First-principles data

When Mg on B's site next to a vacancy of N in BN [F-43m] (charge -1, spin 1/2, about Cs symmetry, nucleus: B with 3 N at 1.52 to 1.61 Å, 2.75 Å from the atom with the most spin, mean of 2 alike) is calculated with HSE (remark: in a test radical the isotropic part was over 25% off the all-electron value), the smallest-magnitude ¹¹B A-tensor principal component is 41.0 MHz, the principal ¹¹B hyperfine coupling constant with the second-largest absolute value is 42.0 MHz, the largest-magnitude principal value of A(¹¹B) is 59.0 MHz and the core contribution to A_iso(¹¹B) is -5.66 MHz.